Simulation summary

crystal	space group	system	theory	density of states within about 0.4 eV of the Fermi energy [states/eV per atom]
NbVP	P31m	vanadium-site Mn (Mn_V), 1 in 9	r2SCAN+rVV10	0.542
Sn3Si8C3	Cm	-	DFT (PBEsol)	0.201
Ca2MgCu4	I4/mcm	Cd substituting for Mg, 1 in 4	AM05	0.480
HfTi5N5	C2/m	Ti-site Zr (ZrTi) (site 1 of 3), 6.67% Zr	DFT (r2SCAN)	0.455